Simulation summary

## Ta2VSi2 in No. 127
r2SCAN results
V-projected spin moment magnitude from a calculation with spin-orbit coupling: 0.85 μ_B
total spin mag. moment incl. SO coupling: 0.84 μB per formula unit

## Y(CN2)F in No. 11
r2SCAN results
effective hole mass parallel to a: 0.46 m_0
hole effective mass along the b axis: 0.91 m_0